Q: What does DFT (r2SCAN) give for interstitial N paired with Cl sitting off-centre in the Ru vacancy in hexagonal Ru (P6$_{3}$/mmc, #194) (supercell size: 96 sites) (remark: not checked against measurements; may include binding to the vacancy beside Cl; the interaction reaches far, so further shells and periodic images may matter)?
A: The E$_{bind}$ for the most energetically favourable geometry found (positive if bound) is 1.074 eV.

Task: estimate the PBEsol on rescaled r2SCAN geometries result for the C-O pair (interstitial C and interstitial O) in RuAl (Pm-3m) (CsCl type structure, 108-site supercell, 3.66 Å apart, sharing no host neighbours, C beside 2 Al and 4 Ru, O beside 2 Al and 2 Ru) (remark: not checked against measurements).
Answer: binding energy (positive for attraction) -0.119 eV

Q: What does RPBE on rescaled r2SCAN geometries give for the substitutional Ta-S pair (both on Cu sites) in cubic Cu (Fm-3m, #225) (separated by 2.46 Å, their lattice sites by 2.53 Å, 4 host atoms adjacent to both, 108-site supercell) (remark: the same calculation in r2SCAN missed its lab check on indium's pairs in Cu and Ag; the interaction reaches far, so further shells and periodic images may matter)?
A: The binding energy (positive for attraction) is 0.289 eV.

Q: What does DFT (r2SCAN) give for the Ru_Mo + O_i defect complex in cubic Mo (Im-3m, #229) (108-atom host supercell, defects separated by 2.75 Å, no host atom adjacent to both, 5 molybdenum atoms next to the oxygen) (remark: not checked against measurements; the interaction reaches far, so further shells and periodic images may matter)?
A: The binding energy (positive for attraction) is 0.203 eV.